We ran r2SCAN on ScCu2In (#194) and found that its zz component of the Sc electric-field-gradient tensor in its principal axis system is 3.26 ×10²¹ V/m², its (Vxx − Vyy)/Vzz at the Sc site is 0.00, its magnitude of CQ(Sc) is 17.3 MHz, its highest zero-field quadrupole resonance frequency of the Sc nuclei is 3.71 MHz, its zz component of the Cu electric-field-gradient tensor in its principal axis system is -2.84 ×10²¹ V/m² and its (Vxx − Vyy)/Vzz at the Cu site is 0.00. When Rb3MnF7 (#127) is calculated with r2SCAN+U, the zz component of the Mn electric-field-gradient tensor in its principal axis system is 0.44 ×10²¹ V/m², the (Vxx − Vyy)/Vzz at the Mn site is 0.77, the magnitude of CQ(Mn) is 3.48 MHz and the highest zero-field quadrupole resonance frequency of the Mn nuclei is 0.955 MHz. When NiRuGaAl (Pmmm) is calculated with r2SCAN, the zz component of the Al electric-field-gradient tensor in its principal axis system is 1.63 ×10²¹ V/m², the (Vxx − Vyy)/Vzz at the Al site is 0.24, the magnitude of CQ(Al) is 5.79 MHz and the highest zero-field quadrupole resonance frequency of the Al nuclei is 1.72 MHz. We ran r2SCAN+rVV10 on RbScGeSe3 (#11) and found that its zz component of the Rb electric-field-gradient tensor in its principal axis system is -4.14 ×10²¹ V/m², its (Vxx − Vyy)/Vzz at the Rb site is 0.45, its magnitude of CQ(Rb) is 13.4 MHz, its highest zero-field quadrupole resonance frequency of the Rb nuclei is 6.90 MHz, its zz component of the Sc electric-field-gradient tensor in its principal axis system is -0.29 ×10²¹ V/m² and its (Vxx − Vyy)/Vzz at the Sc site is 0.60. When Cu2MgSbS4 (I-42m) is calculated with r2SCAN, the zz component of the Cu electric-field-gradient tensor in its principal axis system is -1.13 ×10²¹ V/m², the (Vxx − Vyy)/Vzz at the Cu site is 0.00, the magnitude of CQ(Cu) is 6.02 MHz, the highest zero-field quadrupole resonance frequency of the Cu nuclei is 3.01 MHz, the zz component of the Mg electric-field-gradient tensor in its principal axis system is -0.40 ×10²¹ V/m² and the (Vxx − Vyy)/Vzz at the Mg site is 0.00. We ran r2SCAN on Rb2CeO3 (#12) and found that its zz component of the Ce electric-field-gradient tensor in its principal axis system is 8.20 ×10²¹ V/m² and its (Vxx − Vyy)/Vzz at the Ce site is 0.17. We ran r2SCAN+rVV10 on Sr4SbAs2 (I-42d) and found that its zz component of the Sr electric-field-gradient tensor in its principal axis system is -2.68 ×10²¹ V/m², its (Vxx − Vyy)/Vzz at the Sr site is 0.72, its magnitude of CQ(Sr) is 19.8 MHz, its highest zero-field quadrupole resonance frequency of the Sr nuclei is 3.15 MHz, its zz component of the Sb electric-field-gradient tensor in its principal axis system is 4.98 ×10²¹ V/m² and its (Vxx − Vyy)/Vzz at the Sb site is 0.00. We ran r2SCAN+U on TlPb2NpCl8 (P2/m) and found that its zz component of the Tl electric-field-gradient tensor in its principal axis system is 5.14 ×10²¹ V/m², its (Vxx − Vyy)/Vzz at the Tl site is 0.14, its zz component of the Pb electric-field-gradient tensor in its principal axis system is -9.70 ×10²¹ V/m² and its (Vxx − Vyy)/Vzz at the Pb site is 0.85. When InSnVBr6 (#149) is calculated with r2SCAN+U+rVV10, the zz component of the In electric-field-gradient tensor in its principal axis system is -1.04 ×10²¹ V/m², the (Vxx − Vyy)/Vzz at the In site is 0.01, the magnitude of CQ(In) is 19.5 MHz, the highest zero-field quadrupole resonance frequency of the In nuclei is 3.24 MHz, the zz component of the Sn electric-field-gradient tensor in its principal axis system is 1.99 ×10²¹ V/m² and the (Vxx − Vyy)/Vzz at the Sn site is 0.01. We ran r2SCAN on Sr2Ir2In (C2/c) and found that its zz component of the Sr electric-field-gradient tensor in its principal axis system is 7.67 ×10²¹ V/m², its (Vxx − Vyy)/Vzz at the Sr site is 0.74, its magnitude of CQ(Sr) is 56.6 MHz, its highest zero-field quadrupole resonance frequency of the Sr nuclei is 9.00 MHz, its zz component of the In electric-field-gradient tensor in its principal axis system is -14.6 ×10²¹ V/m² and its (Vxx − Vyy)/Vzz at the In site is 0.63. We ran r2SCAN+rVV10 on C10H10FN2O2V (#15) and found that its zz component of the F electric-field-gradient tensor in its principal axis system is 6.25 ×10²¹ V/m² and its (Vxx − Vyy)/Vzz at the F site is 0.14. We ran r2SCAN on YSc3C2Se2 (P3m1) and found that its zz component of the Y electric-field-gradient tensor in its principal axis system is 0.02 ×10²¹ V/m².